DFT results

γ-tellurium dioxide (P2_12_12_1), As at the O position (AsO) (next to 1 Te), 1 out of 16 by DFT-PBEsol -> substitution energy 4.14 eV
MgCu4In (F-43m), Zn substituting for In, 1 in 4 by DFT-r2SCAN -> substitution energy 0.44 eV
Y6NiIn2 (P-62m), Lu at the Y position (LuY) (14-fold site), 1 out of 18 by rev-vdW-DF2 (remark: doubtful: it includes the strain energy of another functional's geometry) -> substitution energy 0.02 eV
orthorhombic AgCNS (Pnnm), Bi substituting for S, 1 in 8 by optB88-vdW (remark: doubtful: it includes the strain energy of another functional's geometry) -> substitution energy 2.28 eV